DFT results

At the PET-OMat-S (machine-learned potential) level, KCuMnS2 [I-4m2] shows a c$_{44}$ of 7.12 GPa, a Poisson's ratio (Voigt–Reuss–Hill average) of 0.294, a longitudinal sound velocity v$_{l}$ (polycrystalline) of 3.799 km s⁻¹, a shear sound speed (polycrystalline) of 2.051 km s⁻¹ and a Debye temperature (elastic) of 246.6 K.
According to LAK, Mo$_{2}$PtCo [P3m1, trigonal] has a density of states N(E) averaged over approximately E$_{F}$ ± 0.2 eV of 0.788 states/eV per atom, a mean magnitude of the group velocity on the Fermi surface of 3.969 10⁵ m/s, a spin polarization near the Fermi level of 0.14 % and a maximum local spin moment of 1.910 μ_B.
According to PET-OMat-S (machine-learned potential), Sc$_{2}$CoSiN$_{4}$ [P-6m2, hexagonal] has a cell volume per atom of 11.5 Å³/atom.
According to PBEsol, TaTiRu2 [P4/mmm] (+1.5% shear strain between [110] and [001]) has a theoretical band gap of 0.00 eV.
At the LDA level, omega-phase Ti (+1.6% (11-20) biaxial strain) shows a density of states N(E) averaged over approximately E$_{F}$ ± 0.2 eV of 0.989 states/eV per atom, a total energy per atom referenced to zero strain of 5.888 meV atom⁻¹ and an avg. in-plane stress (+ = tension) of 3.679 GPa.
At the PBE level, In3AlP3As [Amm2] (at 1 GPa) shows a cell volume per atom of 20.4 Å³/atom.
At the rev-vdW-DF2 level, ScZnInO$_{4}$ [R3m, rhombohedral] (+0.5% (0001) biaxial strain) shows a theoretical band gap of 1.66 eV.
According to r2SCAN, Hf$_{2}$TiVO$_{8}$ [C2/m, monoclinic] has a maximum local spin moment of 0.993 μ_B.